DFT results

Q: What does r2SCAN meta-GGA give for Ga3RuNi2Zr3 (P-62m, #189)?
A: The E_form is -0.66 eV per atom.

Task: estimate the r2SCAN+rVV10 result for Hg2BaRb2Se4 (C2/m, #12).
Answer: E_form -1.15 eV per atom